* Os2PO5 (I41/amd): CHGNet 0.3.0 (machine-learned potential) (remark: without LO-TO splitting) highest Γ-point phonon frequency 822 cm-1